crystal & space group & case & method & remark & log₁₀ solubility of Cl (Cl/host atomic ratio) at 100 °C & log₁₀ solubility of Cl (Cl/host atomic ratio) at 400 °C & log₁₀ solubility of Cl (Cl/host atomic ratio) at 800 °C \\
\hline
TiAl3 & #139 & Cl_i, under 1 bar of Cl2, if no compound forms & RPBE on rescaled r²SCAN geometries & not checked against measurements & -56.5 & -33.5 & -22.8 \\
Ta2N & P-31m & interstitial Cl, Cl takes a site of N and pushes that atom out, under 1 bar of Cl2, if no compound forms & r2SCAN meta-GGA & not checked against measurements; the lowest interstitial has a host atom off its site, which may take a high barrier to reach & -77.8 & -45.4 & -30.4 \\